First-principles data

According to LAK with a full core hole on r2SCAN geometries, an O atom (neighbours Zn at 1.88 Å (which has 4 O), Zn at 1.94 Å (5 O), Zn at 1.98 Å (4 O), Zn at 2.01 Å (4 O)) in non-crystalline In-Zn oxide of metal composition In:Zn = 1:5 (no defects, quench #4, broadening = 1 eV, energy calibrated to expt. ZnO peak) (remark: such values missed their lab check; a learned potential made the glass) has an O K-edge absorption threshold (taken at a cross-section of 0.25 Mb) of 531.96 eV, a center of gravity of the O K-edge absorption from 528 to 548 eV of 538.83 eV, an O K-edge NEXAFS peak position (1st of 4) of 533.5 eV, an O K-edge XAS peak position (peak 2 of 4) of 537.3 eV, an O K-edge XAS peak energy E_peak (3rd of 4) of 540.2 eV and a position of the 4th of 4 absorption peaks at the O K edge of 545.1 eV.